* α-AlF₃(011̄2) decorated with a single added AlF₃ unit, reaction Al(en)* + 3 F* → AlF3(en)(g) (en = ethylenediamine) at the added Al atom (originally bonded to 5 F), 1.92 nm² cell: r²SCAN+rVV10 (remark: not checked against measurements) E_des of the etch product 4.33 eV
* (011̄2)-oriented InF₃ surface, reaction In(N2H4)2* + 3 F* → In vacancy + InF3(N2H4)2(g) at a top In atom (originally bonded to 6 F), 1.17 nm² cell: r²SCAN+rVV10 (remark: not checked against measurements; a state may be metastable) E_des of the etch product 5.14 eV
* ZrO₂(1̄11) (monoclinic, fluorinated surface, 18.0 F/nm²), reaction Zr(HCOO)2* + 2 F* → Zr vacancy + ZrF2(HCOO)2(g) at a top Zr atom (originally bonded to 6 F; already out on the surface, 6.4 Å from its lattice site), in a rebuilt form of the surface, 1.33 nm² cell: HSE06-D3(BJ)//r²SCAN+rVV10 (remark: not checked against measurements; includes a rearrangement of the surface; the surface has many rebuilt forms, and lower ones may exist; the surface is metastable, as it has a lower form) E_des of the etch product 3.58 eV
* chlorinated monoclinic HfO2(-111), with 9.2 Cl per nm², reaction Hf(acnac)* + 3 Cl* → Hf vacancy + HfCl3(acnac)(g) (acnac = 4-iminopent-2-en-2-olate) at a top Hf atom (originally bonded to 4 O and 3 Cl), 1.31 nm² cell: HSE06-D3(BJ)//r²SCAN+rVV10 (remark: not checked against measurements; includes the strain of a crowded layer; may include a rearrangement of the surface) E_des of the etch product 2.61 eV
* amorphous ZrF₄, reaction Zr(TMEDA)* + 4 F* → Zr vacancy + ZrF4(TMEDA)(g) (TMEDA = tetramethylethylenediamine) at a top Zr atom (originally bonded to 6 F), 1.39 nm² cell: HSE06-D3(BJ)//r²SCAN+rVV10 (remark: not checked against measurements; one site of one small amorphous model) E_des of the etch product 3.24 eV
* (101̄4)-oriented MnCl₂ surface, reaction Mn(C2H5)2* → Mn vacancy + Mn(C2H5)2(g) at a top Mn atom (originally bonded to 5 Cl), 1.58 nm² cell: HSE06-D3(BJ)//r²SCAN+rVV10 (remark: not checked against measurements; a state may be metastable) E_des of the etch product 2.24 eV
* ZrF₄(100) in the β phase, reaction Zr(OH)2* + 2 F* → Zr vacancy + ZrF2(OH)2(g) at a top Zr atom (originally bonded to 6 F), 1.54 nm² cell: ωB97M-V//r²SCAN+rVV10 (remark: not checked against measurements) E_des of the etch product 3.97 eV
* ScF3(100) at its sixfold site, reaction Sc(NH3)* + 3 F* → Sc vacancy + ScF3(NH3)(g) at a top Sc atom (originally bonded to 6 F), 1.62 nm² cell: rev-vdW-DF2//r²SCAN+rVV10 (remark: not checked against measurements; a state may be metastable; includes a rearrangement of the surface; the vacancy's form may be peculiar to r2SCAN+rVV10) E_des of the etch product 4.12 eV
* Y₂O₃(111) (bixbyite, Ia-3, fluorinated surface, 3.1 F/nm²), reaction Y(HCOO)3* → Y vacancy + Y(HCOO)3(g) at a top Y atom (originally bonded to 3 O and 3 F), 1.94 nm² cell: HSE06-D3(BJ)//r²SCAN+rVV10 (remark: not checked against measurements; a state may be metastable) E_des of the etch product 7.60 eV
* (110)-oriented CuBr surface, reaction Cu(NH3)2* + Br* → Cu vacancy + CuBr(NH3)2(g) at a top Cu atom (originally bonded to 3 Br), 1.78 nm² cell: ωB97M-V//r²SCAN+rVV10 (remark: not checked against measurements; a state is an ion pair, not a neutral adsorbed molecule; the whole slab distorted, so it may not be the real surface) E_des of the etch product 2.19 eV
* CoCl2(10-14) with one added CoCl2 unit, reaction Co(NMe3)* + 2 Cl* → CoCl2(NMe3)(g) at the added Co atom (originally bonded to 4 Cl), 1.49 nm² cell: rev-vdW-DF2//r²SCAN+rVV10 (remark: not checked against measurements) E_des of the etch product 1.85 eV